Simulation summary

At the PBEsol level, In12P6As3Bi2Sb in P1, No. 1 shows a volumetric mass density of 5.612 g/cc, a mean nearest-neighbor separation of 2.600 Å, an a of 8.667 Å, a lattice parameter b of 9.667 Å, a cell length c of 9.686 Å and an average distance between Sb and its 4 nearest neighbours of 2.771 Å.
At the PBE+D3(BJ) level, TiZrSn2S8 in P2/m, No. 10 shows a volumetric mass density of 4.115 g/cc, a mean nearest-neighbor separation of 2.512 Å, an a of 6.316 Å, a lattice parameter b of 3.583 Å, a cell length c of 11.29 Å and a conventional unit cell angle β of 91.59 deg.